Simulation summary

Compound, Method, Remark, Energy of the surface-bond-breaking configuration relative to the lowest-energy intact configuration [eV]
"a 5-atom Pt cluster on Si(111), with one CH3 on each top Si atom", r2SCAN+rVV10, "this method missed its lab check; reactions weren't searched for, so a lower one may exist", -1.89
cluster of 4 ruthenium atoms on the (101) face of α-cristobalite SiO2 bearing 4.9 silicon-bound CH3 groups per square nanometer, r2SCAN+rVV10, "this method missed its lab check; reactions weren't searched for, so a lower one may exist", -0.57
6-atom Ni cluster on TiN(111) terminated by a complete NH layer at the positions of the next N layer, r2SCAN+rVV10, "an idealized termination; this method missed its lab check; reactions weren't searched for, so a lower one may exist", -1.46
supported Al_5 cluster on Ru(0001) with a quarter-monolayer (2×2) adlayer of hcp-site O, r2SCAN+rVV10, "the slab's magnetism may be an artefact; this method missed its lab check; reactions weren't searched for, so a lower one may exist", -4.30
"Ru_5/W2N(001), tetragonal β-Mo2N prototype, unterminated", DFT (PBEsol), "the surface is metastable, as it has a lower form; the same calculation in r2SCAN+rVV10 missed its lab check; reactions weren't searched for, so a lower one may exist", -2.56